Calculated properties

## film of fcc Co(100) on orthorhombic ScGe$_{2}$(010)
r²SCAN+rVV10 results
ideal work of separation (W$_{sep}$): 3.70 J/m^2
shortest interfacial contact distance: 2.36 angstrom
contact potential difference: -0.59 eV

## P-3m1 Ag2F(01-11) on F-43m InP(110)
r²SCAN+rVV10 results
remark: this method failed a lab check: work of separation
ideal work of separation (W$_{sep}$): 1.07 J/m^2

## P63/m LaBr3(10-10) on Pnma GeSe(100)
r²SCAN+rVV10 results
ideal work of separation (W$_{sep}$): 0.18 J/m^2
shortest interfacial contact distance: 3.24 angstrom
interface dipole (ID): -0.12 eV

## Ag(111) coating on MnP-type IrSi(011)
r²SCAN+rVV10 results
separation work: 2.29 J/m^2
work of adhesion (capped at twice the metal surface energy): 2.29 J/m^2
equilibrium contact angle: 32 degrees
interfacial separation: 1.95 angstrom

## film of trigonal Sc$_{2}$C(0001) on orthorhombic Bi$_{2}$MoO$_{6}$(110)
r²SCAN+rVV10 results
remark: this method failed a lab check: work of separation
ideal work of separation (W$_{sep}$): 4.49 J/m^2

## Co(0001) coating on rock salt-type LiF(001)
r²SCAN+rVV10 results
remark: this method failed a lab check: a work of adhesion's change between two substrates
separation work: 0.39 J/m^2
work of adhesion (capped at twice the metal surface energy): 0.39 J/m^2
equilibrium contact angle: 148 degrees

## film of orthorhombic LaAsTe(001) on tetragonal AlInAs$_{2}$(001) [zincblende (100)]
r²SCAN+rVV10 results
ideal work of separation (W$_{sep}$): 0.87 J/m^2
shortest interfacial contact distance: 2.94 angstrom
interface dipole (ID): -0.74 eV

## film of tetragonal WSi$_{2}$(001) on tetragonal CdZnTe$_{2}$(001) [zincblende (100)]
r²SCAN+rVV10 results
remark: this method failed a lab check: work of separation
ideal work of separation (W$_{sep}$): 1.21 J/m^2

## film of cubic Ir(110) on tetragonal SnO$_{2}$(100)
r²SCAN+rVV10 results
remark: this method failed a lab check: work of separation
ideal work of separation (W$_{sep}$): 2.36 J/m^2

## Ti(0001) coating on rutile-type RuO$_{2}$(110)
r²SCAN+rVV10 results
remark: the interface didn't stay intact; this method failed its lab check
separation work: 7.48 J/m^2
work of adhesion (capped at twice the metal surface energy): 4.81 J/m^2
equilibrium contact angle: 0 degrees

## film of cubic BeS(100) on SnSe(010) [Cmcm]
r²SCAN+rVV10 results
ideal work of separation (W$_{sep}$): 0.55 J/m^2
shortest interfacial contact distance: 2.30 angstrom
interface dipole (ID): 1.38 eV

## film of tetragonal TiH$_{2}$(101) on hexagonal Ba$_{4}$Ta$_{2}$O$_{9}$(0001)
r²SCAN+rVV10 results
remark: this method failed a lab check: work of separation
ideal work of separation (W$_{sep}$): 0.23 J/m^2

## film of orthorhombic Cd$_{2}$GeAs$_{4}$(100) on monoclinic SrSiO$_{3}$(10$\bar{1}$)
r²SCAN+rVV10 results
ideal work of separation (W$_{sep}$): 0.68 J/m^2
shortest interfacial contact distance: 1.88 angstrom
interface dipole (ID): 1.04 eV

## film of cubic Sr$_{3}$SnO(100) on orthorhombic WP$_{2}$(010)
r²SCAN+rVV10 results
ideal work of separation (W$_{sep}$): 1.84 J/m^2
shortest interfacial contact distance: 2.89 angstrom
contact potential difference: -2.10 eV

## F-43m ZnSe(100) on Cmcm BaZnOS(010)
r²SCAN+rVV10 results
ideal work of separation (W$_{sep}$): 0.55 J/m^2
shortest interfacial contact distance: 2.36 angstrom
interface dipole (ID): 0.81 eV

## Ce(001) coating on rock salt-type KBr(110)
r²SCAN+rVV10 results
remark: this method failed a lab check: a work of adhesion's change between two substrates
separation work: 0.36 J/m^2
work of adhesion (capped at twice the metal surface energy): 0.36 J/m^2
equilibrium contact angle: 139 degrees

## film of cubic GaP(100) on monoclinic Gd$_{3}$BiO$_{3}$(100)
r²SCAN+rVV10 results
ideal work of separation (W$_{sep}$): 1.11 J/m^2
shortest interfacial contact distance: 1.89 angstrom
interface dipole (ID): 1.08 eV

## Ir(111) coating on La-terminated X1 oxyorthosilicate-type La$_{2}$SiO$_{5}$(010)
r²SCAN+rVV10 results
remark: this method failed a lab check: a work of adhesion's change between two substrates
separation work: 1.04 J/m^2
work of adhesion (capped at twice the metal surface energy): 1.04 J/m^2
equilibrium contact angle: 130 degrees

## Ta(110) on N-ended Ti3AlN(111) (antiperovskite structure)
r²SCAN+rVV10 results
separation work: 4.63 J/m^2
work of adhesion (capped at twice the metal surface energy): 4.63 J/m^2
equilibrium contact angle: 52 degrees
interfacial separation: 1.29 angstrom

## C2/m Ni3Sn4(001) on Fm-3m Co2MnSn(110)
r²SCAN+rVV10 results
ideal work of separation (W$_{sep}$): 2.46 J/m^2
shortest interfacial contact distance: 2.56 angstrom
contact potential difference: -0.15 eV

## film of hexagonal CdSe(11$\bar{2}$0) on rhombohedral RbSmO$_{2}$(10$\bar{1}$4)
r²SCAN+rVV10 results
ideal work of separation (W$_{sep}$): 0.57 J/m^2
shortest interfacial contact distance: 2.18 angstrom
interface dipole (ID): 1.62 eV

## film of tetragonal SnO(001) on hexagonal WS$_{2}$(0001)
r²SCAN+rVV10 results
ideal work of separation (W$_{sep}$): 0.27 J/m^2
shortest interfacial contact distance: 3.69 angstrom
interface dipole (ID): -0.13 eV

## Pnma SrCaSn(100) on P63/mmc GaS(0001)
r²SCAN+rVV10 results
ideal work of separation (W$_{sep}$): 0.41 J/m^2
shortest interfacial contact distance: 3.03 angstrom
interface dipole (ID): -1.62 eV

## Pt(001) on MgSiN2(100) (β-NaFeO2 structure)
r²SCAN+rVV10 results
remark: this method failed its lab check
separation work: 2.49 J/m^2
work of adhesion (capped at twice the metal surface energy): 2.49 J/m^2
equilibrium contact angle: 90 degrees

## film of cubic LaCd(100) on tetragonal Pr$_{2}$O$_{2}$Te(102)
r²SCAN+rVV10 results
remark: this method failed a lab check: work of separation
ideal work of separation (W$_{sep}$): 1.28 J/m^2

## film of FeB-type TiB(001) on B1 MgO(100)
r²SCAN+rVV10 results
remark: this method failed a lab check: work of separation
ideal work of separation (W$_{sep}$): 2.04 J/m^2

## film of cubic LaP(100) on rhombohedral AgInO$_{2}$(01$\bar{1}$2)
r²SCAN+rVV10 results
ideal work of separation (W$_{sep}$): 1.06 J/m^2
shortest interfacial contact distance: 2.31 angstrom
interface dipole (ID): -0.72 eV

## Pt(001) coating on scheelite-type PbWO$_{4}$(001)
r²SCAN+rVV10 results
remark: this method failed a lab check: a work of adhesion's change between two substrates
separation work: 0.84 J/m^2
work of adhesion (capped at twice the metal surface energy): 0.84 J/m^2
equilibrium contact angle: 132 degrees

## Pm-3m TmIn3(100) on P42/mnm MgTa2O6(100)
r²SCAN+rVV10 results
remark: this method failed a lab check: work of separation
ideal work of separation (W$_{sep}$): 1.60 J/m^2

## film of orthorhombic Cu$_{3}$Sn(001) on trigonal SnSe$_{2}$(0001)
r²SCAN+rVV10 results
remark: this method failed a lab check: work of separation
ideal work of separation (W$_{sep}$): 0.49 J/m^2

## film of cubic YPd$_{3}$(110) on orthorhombic ZrGeTe$_{4}$(010)
r²SCAN+rVV10 results
remark: this method failed a lab check: work of separation
ideal work of separation (W$_{sep}$): 1.47 J/m^2

## film of cubic PbTe(100) on hexagonal CdSe(11$\bar{2}$0)
r²SCAN+rVV10 results
ideal work of separation (W$_{sep}$): 0.31 J/m^2
shortest interfacial contact distance: 2.99 angstrom
interface dipole (ID): -0.43 eV